Simulation summary

With PBEsol, we obtain for a (11-20)-oriented surface of CoPdNi4 intermetallic in #156 (6.3 Å thick film) an electron work function of 4.65 eV.
Calculations on a (100)-oriented surface of Au5Cu4Ga2 intermetallic in #12 (4.3 Å thick film) with PBEsol yield a mean NN distance of 2.555 angstrom, a film thickness measured between the outermost atomic centers of 3.353 angstrom and a minimum nearest-neighbour distance of 2.505 angstrom.
With r2SCAN+D3(BJ)-ATM, we obtain for Y2Pd2Ga intermetallic in #127 an electronic DOS in a window of about ±0.4 eV centered on the Fermi energy of 0.551 states/eV per atom.
Calculations on GaAl4P2As3 in #44 with MS0 (remark: doubtful) yield a CBM effective mass of 0.39 m_0.